Computed values

Task: estimate the r²SCAN molecular dynamics result for the recoil ejection of Hf from the surface of amorphous HfO2 with 6.7 OH per nm² (kick along the outward normal to the Hf atom, which has 7 Hf-O bonds to the surface and lies 4.27 Å below the highest atom, 1.19 nm² cell at 0 K) (remark: not checked against measurements; a learned potential made the glass).
Answer: outward kinetic energy left to the HfO3 once it has escaped (estimated after a recoil of 27.55 eV) 1.27 eV and outward kinetic energy left to the HfO3 once it has escaped (estimated after a recoil of 34.76 eV) 8.87 eV